{"compound": "Ru2IrO6", "space_group": "P321", "method": "r2SCAN meta-GGA", "average Bader charge of Ru [e]": 1.88, "average Bader charge of Ir [e]": 1.81, "average Bader charge of O [e]": -0.93}
{"compound": "CaBi2MnO6", "space_group": "R3", "method": "r²SCAN+U", "average Bader charge of Ca [e]": 1.56, "average Bader charge of Bi [e]": 1.90, "average Bader charge of Mn [e]": 2.01, "average Bader charge of O [e]": -1.23}
{"compound": "PdAuSn4", "space_group": "P4/mmm", "method": "r2SCAN meta-GGA", "average Bader charge of Pd [e]": -0.78, "average Bader charge of Au [e]": -0.96, "average Bader charge of Sn [e]": 0.43}
{"compound": "Ti5P3O", "space_group": "P6_3/mcm", "method": "r2SCAN meta-GGA", "average Bader charge of Ti [e]": 1.35, "average Bader charge of P [e]": -1.79, "average Bader charge of O [e]": -1.40}
{"compound": "Co2NbTe3", "space_group": "P2_1/m", "method": "r²SCAN+rVV10", "average Bader charge of Co [e]": -0.01, "average Bader charge of Nb [e]": 1.24, "average Bader charge of Te [e]": -0.41}
{"compound": "In2GaSe4", "space_group": "I-42m", "method": "r²SCAN+rVV10", "average Bader charge of In [e]": 1.00, "average Bader charge of Ga [e]": 1.07, "average Bader charge of Se [e]": -0.77}
{"compound": "Y3RuZn2", "space_group": "Cmmm", "method": "r2SCAN meta-GGA", "average Bader charge of Y [e]": 1.50, "average Bader charge of Ru [e]": -2.04, "average Bader charge of Zn [e]": -1.23}
{"compound": "Zr2Ta4Al3C3", "space_group": "C2/c", "method": "r2SCAN meta-GGA", "average Bader charge of Zr [e]": 1.58, "average Bader charge of Ta [e]": 1.01, "average Bader charge of Al [e]": -0.39, "average Bader charge of C [e]": -2.00}
{"compound": "Sm3Ti3O8Se2", "space_group": "P21/m", "method": "r²SCAN+U", "average Bader charge of Sm [e]": 2.11, "average Bader charge of Ti [e]": 2.23, "average Bader charge of O [e]": -1.31, "average Bader charge of Se [e]": -1.29}
{"compound": "MoCr2Ga", "space_group": "P4_2/mmc", "method": "r2SCAN meta-GGA", "average Bader charge of Mo [e]": -0.10, "average Bader charge of Cr [e]": 0.32, "average Bader charge of Ga [e]": -0.55}
{"compound": "CaYZnIn", "space_group": "P4mm", "method": "r2SCAN meta-GGA", "average Bader charge of Ca [e]": 1.30, "average Bader charge of Y [e]": 1.44, "average Bader charge of Zn [e]": -1.37, "average Bader charge of In [e]": -1.38}
{"compound": "C26H48Cl2P2Pd", "space_group": "P1", "method": "r²SCAN+rVV10", "average Bader charge of Pd [e]": 0.22, "average Bader charge of C [e]": -0.12, "average Bader charge of P [e]": 1.85, "average Bader charge of H [e]": 0.01, "average Bader charge of Cl [e]": -0.63}
{"compound": "Cs2BaIn2I6", "space_group": "C2/m", "method": "r²SCAN+rVV10", "average Bader charge of Cs [e]": 0.83, "average Bader charge of Ba [e]": 1.49, "average Bader charge of In [e]": 0.56, "average Bader charge of I [e]": -0.71}
{"compound": "Ca8IrSn2", "space_group": "C2/m", "method": "r2SCAN meta-GGA", "average Bader charge of Ca [e]": 1.21, "average Bader charge of Ir [e]": -4.18, "average Bader charge of Sn [e]": -2.73}
{"compound": "Ba2Ga3Sn", "space_group": "Fmmm", "method": "r2SCAN meta-GGA", "average Bader charge of Ba [e]": 1.25, "average Bader charge of Ga [e]": -0.54, "average Bader charge of Sn [e]": -0.88}
{"compound": "Sc2ZrTiN4", "space_group": "P2/m", "method": "r2SCAN meta-GGA", "average Bader charge of Sc [e]": 1.80, "average Bader charge of Zr [e]": 2.13, "average Bader charge of Ti [e]": 1.86, "average Bader charge of N [e]": -1.90}
{"compound": "Sc5IrGa2", "space_group": "I4/mcm", "method": "r2SCAN meta-GGA", "average Bader charge of Sc [e]": 1.44, "average Bader charge of Ir [e]": -3.42, "average Bader charge of Ga [e]": -1.89}
{"compound": "Na2SrUTe4", "space_group": "I-4m2", "method": "r²SCAN+rVV10", "average Bader charge of Na [e]": 0.85, "average Bader charge of Sr [e]": 1.45, "average Bader charge of U [e]": 1.83, "average Bader charge of Te [e]": -1.25}
{"compound": "MgInRhO4", "space_group": "P4122", "method": "r2SCAN meta-GGA", "average Bader charge of Mg [e]": 1.75, "average Bader charge of In [e]": 1.93, "average Bader charge of Rh [e]": 1.33, "average Bader charge of O [e]": -1.25}
{"compound": "Sc2MgPt2", "space_group": "P4/mbm", "method": "r2SCAN meta-GGA", "average Bader charge of Sc [e]": 1.64, "average Bader charge of Mg [e]": 1.35, "average Bader charge of Pt [e]": -2.31}
{"compound": "Sc3RhZn", "space_group": "Cmcm", "method": "r2SCAN meta-GGA", "average Bader charge of Sc [e]": 1.21, "average Bader charge of Rh [e]": -2.36, "average Bader charge of Zn [e]": -1.26}
{"compound": "Y2MgIr3Si4", "space_group": "P-4m2", "method": "r2SCAN meta-GGA", "average Bader charge of Y [e]": 1.78, "average Bader charge of Mg [e]": 1.59, "average Bader charge of Ir [e]": -2.36, "average Bader charge of Si [e]": 0.48}
{"compound": "NiAg2Zn3", "space_group": "Cmmm", "method": "r2SCAN meta-GGA", "average Bader charge of Ni [e]": -0.29, "average Bader charge of Ag [e]": -0.26, "average Bader charge of Zn [e]": 0.27}
{"compound": "Cs3Hg2Br7", "space_group": "Cmmm", "method": "r²SCAN+rVV10", "average Bader charge of Cs [e]": 0.86, "average Bader charge of Hg [e]": 0.75, "average Bader charge of Br [e]": -0.58}
{"compound": "K3SrAc2O6", "space_group": "C2/m", "method": "r2SCAN meta-GGA", "average Bader charge of K [e]": 0.81, "average Bader charge of Sr [e]": 1.56, "average Bader charge of Ac [e]": 2.17, "average Bader charge of O [e]": -1.39}
{"compound": "BaNi2Zn", "space_group": "R-3m", "method": "r2SCAN meta-GGA", "average Bader charge of Ba [e]": 1.13, "average Bader charge of Ni [e]": -0.50, "average Bader charge of Zn [e]": -0.13}
{"compound": "Sr3CaSe4", "space_group": "P4/mmm", "method": "r²SCAN+rVV10", "average Bader charge of Sr [e]": 1.50, "average Bader charge of Ca [e]": 1.53, "average Bader charge of Se [e]": -1.50}
{"compound": "Ba5Au2O2", "space_group": "C2/m", "method": "r²SCAN+rVV10", "average Bader charge of Ba [e]": 1.22, "average Bader charge of Au [e]": -1.57, "average Bader charge of O [e]": -1.47}
{"compound": "Sc2Pd3In", "space_group": "P-3m1", "method": "r2SCAN meta-GGA", "average Bader charge of Sc [e]": 1.63, "average Bader charge of Pd [e]": -1.18, "average Bader charge of In [e]": 0.29}
{"compound": "Y3Fe2Ga9", "space_group": "Immm", "method": "r2SCAN meta-GGA", "average Bader charge of Y [e]": 1.58, "average Bader charge of Fe [e]": -0.15, "average Bader charge of Ga [e]": -0.49}
{"compound": "Mg8Ga2Sn", "space_group": "C2/m", "method": "r2SCAN meta-GGA", "average Bader charge of Mg [e]": 1.32, "average Bader charge of Ga [e]": -3.67, "average Bader charge of Sn [e]": -3.26}
{"compound": "C18H8N4Se2Te2", "space_group": "P-1", "method": "r²SCAN+rVV10", "average Bader charge of C [e]": 0.09, "average Bader charge of H [e]": 0.12, "average Bader charge of N [e]": -1.31, "average Bader charge of Te [e]": 0.88, "average Bader charge of Se [e]": 0.44}